Simulation summary

Calculations on Bi$_{5}$As$_{4}$Te in Immm with GGA-PBEsol yield a volume of 27.6 Å³ per atom.

With r²SCAN+rVV10, we obtain for LuLi$_{4}$ in I4/m a volume of 21.7 Å³ per atom.